Calculated properties

Compound & Space group & Method & σ$_{abs}$/V for a small spherical nanoparticle in water at λ = 400–700 nm [μm²/μm³] & σ$_{abs}$/V for a small spherical nanoparticle in water at λ = 700–1350 nm [μm²/μm³] \\
\hline
Sc5Se2 & C2/c & DFT-r2SCAN & 24 & 7.8 \\